DFT results

r2SCAN+rVV10 run on Co(0001) slab with an adatom, added Co atom (originally bonded to 3 Co) carrying 2 Cl and 1 NH3, surface unit cell of 1.31 nm² (remark: a state may be metastable) finished: Bader charge of the Co atom = 0.57 e, total Bader charge of the ligands = -1.12 e, outward displacement of the Co atom = 0.14 Å, length of the Co atom's shortest bond to the surface = 2.26 Å, number of the Co atom's remaining bonds to the surface = 3